[r2SCAN meta-GGA] Al2 As6 Ga1 In3 (Cm), neutral Ga-on-Al antisite defect (GaAl) (site 1 of 2), supercell size: 36 atoms, reference: pure elements: formation energy = 0.38 eV
[r²SCAN+rVV10] Al3 Co1 Ni3 Pt1 (Pm): density of states within about 0.4 eV of the Fermi level = 0.575 states/eV per atom
[HSE06 hybrid DFT] (11-20)-oriented Ga1 Ni1 V1 surface (P-6m2), t_film = 6.1 Å (remark: doubtful: it includes the strain energy of another functional's geometry): surface energy = 2.25 J/m2
[HSE06 hybrid DFT] (11-20)-oriented C1 Rh1 V2 surface (P6_3/mmc), t_film = 4.2 Å: work function = 3.99 eV
[r2SCAN meta-GGA] (11-20)-oriented Mo2 Ni1 Ru3 surface (P-6m2), t_film = 8.2 Å (remark: doubtful): work function = 4.12 eV
[r²SCAN+SOC] Ge3 Si4 Sn5 (P1), neutral missing Si atom (VSi) (next to 1 Si and 3 Sn), supercell size: 24 atoms, reference: pure elements (remark: doubtful): formation energy = 1.64 eV
[HSE06 hybrid DFT] (100)-oriented Mg1 N4 Zr3 surface (I4/mmm), t_film = 6.8 Å: density of states within about 0.2 eV of the Fermi level = 0.130 states/eV per atom
[r2SCAN meta-GGA] CrPd3Au (C2/c), (001) surface, 9.0 Å film (remark: not the ground state): net magnetic moment = 0.79 μB/atom
[HSE06+D3] CoC4N2H8O4 (C2/m), two-dimensional crystal, 2-layer-thick film: height between the outermost atoms = 6.582 Å, mean spacing of the layers = 4.147 Å
[r2SCAN meta-GGA] (100)-oriented As3 Ta1 W1 surface (C2/m), t_film = 11.0 Å: mean distance to the nearest neighbour = 2.532 Å, distance between the film's outermost nuclei = 9.146 Å, shortest distance between two atoms = 2.476 Å
[DD-r²SCANH] Mo1 O5 Zr1 (C2/c): computed widest gap near the Fermi level = 4.711 eV, computed gap between filled and empty levels = 4.711 eV
[DFT (PBEsol)] Hf2 S4 Se2 Zr1 (Cm), two-dimensional crystal, 2-layer-thick film: ionization energy = 5.94 eV
[r2SCAN meta-GGA] Cs2 Mn1 Sn1 Te4 (Fddd): largest spin moment on one atom = 4.204 μB
[r2SCAN meta-GGA] (110)-oriented Fe1 Ni4 Pt4 surface (I4/mmm), t_film = 11.1 Å: surface energy = 2.04 J/m2
[r²SCAN+D4] Al3N2P (I-4m2), neutral Al vacancy (next to 4 N), 54-atom cell, from the pure elements: formation energy = 5.27 eV
[vdW-DF3-opt2] Hf3S4Se2 (P31m), sheet, 2 layers (remark: doubtful): ionization energy = 6.13 eV
[HSEsol] (101)-oriented Al5 Cu2 surface (I4/mmm), t_film = 8.3 Å (remark: doubtful: it includes the strain energy of another functional's geometry): surface energy = 1.29 J/m2
[r2SCAN meta-GGA] Zr2TaSnSe8, sheet: work function = 5.49 eV
[DFT (PBEsol)] L12 Fe3Pt, In at the Fe position (InFe), substitution level 1/24: lattice constant a = 3.694 Å, mean distance from the doped site to its 12 nearest neighbours = 2.701 Å, change in volume per atom = 1.715 %
[SevenNet-l3i5 (machine-learned potential)] FePt4 (I4/m): elastic constant C44 = 72.79 GPa, Poisson's ratio (Hill average) = 0.419, longitudinal speed of sound in a polycrystal = 3.918 km/s, transverse speed of sound in a polycrystal = 1.464 km/s, elastic Debye temperature = 201.5 K
[r2SCAN meta-GGA] ordered ZnS0.25Se0.25Te0.5 (I-4), neutral missing Te atom (VTe) (site 1 of 2), supercell size: 32 atoms, reference: pure elements: formation energy = 3.25 eV
[PET-MAD-S 1.6+D3(BJ) (machine-learned potential)] (100)-oriented ordered MgS0.2Te0.8 surface (I-4m2), t_film = 6.7 Å (remark: doubtful: the cells may differ in a second way, such as a distortion that only some of them made, so their differences needn't come from the stated change): surface energy = 0.54 J/m2
[DFT-LDA] KInTe2 (I4/mcm), neutral Te interstitial, 32-atom cell, from the pure elements (remark: doubtful: it includes the strain energy of another functional's geometry): formation energy = 0.66 eV
[r2SCAN meta-GGA] (10-10)-oriented Au1 Gd1 Sn1 surface (P6_3mc), t_film = 4.0 Å: density of states within about 0.2 eV of the Fermi level = 0.729 states/eV per atom, spin polarisation near the Fermi level = -9.87 %, largest spin moment on one atom = 7.276 μB
[DFT (PBEsol)] (10-10)-oriented Hf2AlN MAX phase surface (P6_3/mmc), t_film = 13.7 Å: density of states within about 0.2 eV of the Fermi level = 0.541 states/eV per atom
[r2SCAN meta-GGA] ordered ZrSb0.5P0.5 (P6_3/mmc): lattice constant a = 3.844 Å, lattice constant c = 13.32 Å, density = 6.532 g/cm³, mean distance to the nearest neighbour = 2.696 Å, shortest distance between two atoms = 2.608 Å
[DFT (PBEsol)] (100)-oriented Au1 Ga1 Mg2 Se4 surface (I-42m), t_film = 5.9 Å: surface energy = 0.55 J/m2
[r2SCAN meta-GGA] TaTi4C5 (I4/m), Si substituting for C (next to 2 Ta and 4 Ti), 1 in 15: density of states within about 0.4 eV of the Fermi level = 0.219 states/eV per atom
[r²SCAN+rVV10] TiO (P-62m), Li substituting for Ti (3-fold site), 1 in 18: substitution energy = 1.65 eV
[r2SCAN meta-GGA] (110)-oriented O3 Sr1 Tc1 surface (C2/m), t_film = 10.4 Å: ionization energy = 3.78 eV
[r2SCAN meta-GGA] Cu1 Sb5 Ti10 (C2), neutral missing Ti atom (VTi) (15-fold site), periodic cell with 32 atoms: density of states within about 0.4 eV of the Fermi level = 0.895 states/eV per atom
[TM] (100)-oriented Sb1 Sc5 Se5 surface (C2/m), t_film = 17.3 Å (remark: doubtful: it includes the strain energy of another functional's geometry): surface energy = 1.43 J/m2